| compound | space group | case | method | result |
|---|---|---|---|---|
| monoclinic Sn₂GeO₆ | #14 | - | r²SCAN+rVV10 | cell volume per atom 10.9 A^3/atom |
| Cu3Sc2InO6 | P63/mcm | - | r²SCAN | density 5.21 g/cm³; formation energy with respect to competing phases 35 meV/atom; cohesive energy Ec 5.42 eV atom⁻¹ |
| NaSr4SiS4 | I-4 | - | HSE06 | calculated smallest direct gap 2.51 eV; calculated band gap with SOC 2.43 eV |
| orthorhombic Ca₂Sc₂O₅ (131) | #63 | - | r²SCAN+rVV10 | E_surf 1.35 J/m^2 |
| tetragonal ditantalum silicide (211) | #140 | - | r²SCAN | vacuum work function 4.39 eV |
| orthorhombic Li₃NbSe₄ | #33 | - | HSEsol | net magnetization 0.00 μ_B/atom |
| tetragonal Zr₂S (001) | #129 | - | r²SCAN+rVV10 | E_surf 0.61 J/m^2 |
| monoclinic Cu₂GaAlO₄ | #15 | - | HSE06 | cell volume per atom 10.5 A^3/atom |
| monoclinic In₃₂Te₁₅S₃₁Cl₂ | #8 | - | r²SCAN | formation energy -0.65 eV atom⁻¹ |
| rhombohedral AuAsS₂ | #148 | - | r²SCAN+rVV10 | density 6.57 g/cm³; formation energy with respect to competing phases 114 meV/atom; cohesive energy Ec 3.28 eV atom⁻¹ |
| orthorhombic molybdenum sesquioxide | #61 | - | r²SCAN+U | cell volume per atom 11.8 A^3/atom |
| hexagonal CeB₂ (101̄1) | #191 | - | r²SCAN | vacuum work function 2.67 eV |
| Y5Ge3 | P63/mcm | (0001) surface | r²SCAN+rVV10 | vacuum work function 2.43 eV |
| tetragonal TiNbN₂ | #129 | - | r²SCAN | formation energy -1.52 eV atom⁻¹ |
| monoclinic ordered RuAs₀.₅P₀.₅ | #11 | - | r²SCAN+rVV10 | net magnetization 0.00 μ_B/atom |
| trigonal NaAg₂Te₂ (101̄1) | #164 | - | r²SCAN | E_surf 0.28 J/m^2 |